Calculated properties

crystal, space group, functional, remark, magnetization M [μB per atom]
TiVRu2, Fm-3m, r²SCAN, -, 0.00
Rb2GdScO4, Pc, r²SCAN, the magnetic order is undecided, 0.88
Cu3VTe4, P-42m, r2SCAN+rVV10, -, 0.00
CsLaS2, P63/mmc, r2SCAN+rVV10, -, 0.00
U2GeSi5, I4/mmm, GGA-PBEsol, -, 0.00
3R-TaS2, R3m, rev-vdW-DF2, -, 0.00
Mg12C15H16Br24, P3, r²SCAN, -, 0.00
SiS2 (silicon disulfide), P21/c, r2SCAN+D4, -, 0.00
Sr4Ga6O13, I-43m, GGA-PBEsol, -, 0.00
HgIn2Se3S, R-3m, r2SCAN+rVV10, -, 0.00
KTlBa5Nb8O26, Cm, r²SCAN, -, 0.00
Tb2CdS4, Fd-3m, r²SCAN, 4f moments left out, 0.00